Task: estimate the HSE06 hybrid DFT result for the Os-Al compound OsAl3 (#136).
Answer: calculated energy gap 0.83 eV

Q: What does r2SCAN meta-GGA give for Y2Pt9Ge3 (yttrium platinum germanide) (#15)?
A: The ΔEf is -0.83 eV/atom.

Q: What does r2SCAN meta-GGA give for the (110) surface of TiSi26C27 (F-43m)?
A: The E_surf is 3.08 J m-2.

Q: What does RPBE give for the (40-1) facet of ReGe2 (rhenium germanide) (#12)?
A: The electron work function is 4.51 eV.

Task: estimate the r2SCAN meta-GGA result for β-Sr2SiO4 (P21/c).
Answer: average volume per atom 14.0 Å^3/atom

Q: What does r2SCAN meta-GGA give for the (001) facet of ErBiO3 (erbium bismuth oxide) (#73) (remark: 4f levels left out)?
A: The ionisation energy is 3.90 eV.

Q: What does r2SCAN meta-GGA give for La3InTe6 (lanthanum indium telluride) (#18)?
A: The calculated energy gap is 0.61 eV.

Task: estimate the DD-r2SCANH with spin-orbit coupling result for AgCd2GaTe4 (I-4).
Answer: calculated energy gap 1.14 eV

Task: estimate the r2SCAN meta-GGA result for La2ThO4Te (#123).
Answer: average volume per atom 19.3 Å^3/atom

Task: estimate the r2SCAN meta-GGA result for SnNbS2 (tin niobium sulfide) (#194) (remark: with most of the surface rearranged).
Answer: elongation of the crystal's equilibrium form 1, Wulff shape flatness 1.84, proportion of the equilibrium particle surface occupied by the dominant facet type 57 %, weighted surface energy γ̄ (Wulff shape) 0.67 J m-2, 5 nm particle formation energy -0.864 eV/atom and degree of sphericity of the equilibrium crystal habit 0.87

Task: estimate the the study of adsorption in HSE06 (starting from r2SCAN+rVV10's structures) result for the ilmenite magnesium metastannate (01-12) surface.
Answer: hydrogen adsorption energy calculated with the HSE06 hybrid functional -0.75 eV

Q: What does RPBE give for the (010) facet of BaYCuS3 (barium yttrium copper sulfide) (#63)?
A: The RPBE molecular adsorption energy of CO2 is -0.19 eV.

Task: estimate the r2SCAN+rVV10 result for the (001) facet of Co3Ta4Se12 (cobalt tantalum selenide) (#2).
Answer: E_surf 0.61 J m-2

Q: What does r2SCAN meta-GGA give for TeO3 (R-3c)?
A: The electron Fröhlich coupling constant α is 1.49, the Fröhlich polaron binding energy for electrons is 106.9 meV, the Fröhlich polaron mass for electrons is 0.709 m_0, the Fröhlich hole–LO-phonon coupling constant α is 4.31, the Fröhlich polaron binding energy for holes is 321.9 meV and the Fröhlich polaron mass for holes is 11.998 m_0.

Q: What does r2SCAN meta-GGA give for TlCrTe2 (P-3m1)?
A: The G-modulus is 21 GPa and the E is 53 GPa.

Q: What does r2SCAN, from the Fermi surface give for Mn3Co4Sn (I4/mmm)?
A: The ⟨ωp⟩ is 2.84 eV.

Task: estimate the r2SCAN+U result for Lu2Mo4O15 (lutetium molybdenum oxide) (#2).
Answer: ΔEf -2.46 eV/atom

Task: estimate the r2SCAN meta-GGA result for the Ag4TeSe (101) surface (#4).
Answer: ionisation energy 5.38 eV

Q: What does r2SCAN+rVV10 give for the Sr-Ca-Ni compound SrCa3Ni (#2)?
A: The average energy of a set of vacancies is 1.04 eV.

Q: What does PBE0 give for CuAl7W12O48 (copper aluminum tungsten oxide) (#1)?
A: The calculated minimum direct band gap is 3.26 eV, the volumetric mass density is 5.05 g/cm3 and the energy above the convex hull of competing phases is 23 meV/atom.

Task: estimate the r2SCAN+U result for Ba7Fe7F34 (barium iron fluoride) (#12).
Answer: G-modulus 25 GPa and E 66 GPa

Q: What does a fit to the RPA's screening (on r2SCAN's bands) give for yttrium carbodiimide (#12)?
A: The screening parameter is 1.38 Å⁻¹.

Task: estimate the an optimally tuned hybrid (PBE-based, with a spin-orbit correction) result for SiSeS (P21/c).
Answer: offset of the lowest direct gap above the band gap, calculated with the optimally tuned hybrid 0.02 eV

Task: estimate the r2SCAN meta-GGA result for Ba3GaN3 (P63/m).
Answer: volumetric mass density 5.43 g/cm3, energy above the convex hull of competing phases -10 meV/atom and E_coh 4.03 eV/atom